DFT results

- Ce3Tl [Pm-3m], (001) plane strained biaxially by +3%, remaining dimensions unchanged: r2SCAN density of states N(E) averaged over approximately E_F ± 0.2 eV 1.708 states/eV per atom, avg. Fermi velocity v_F 0.930 10⁵ m/s, spin polarisation in the vicinity of the Fermi level 74.64 %, maximum local spin moment 1.333 μ_B
- ZnPdAl2 [Fm-3m]: PBE D_calc 6.236 g cm⁻³, average nearest-neighbor distance ⟨d_NN⟩ 2.693 angstrom, unit-cell parameter a 6.218 angstrom, ⟨d_NN⟩ (Zn site, 8-fold coordination) 2.693 angstrom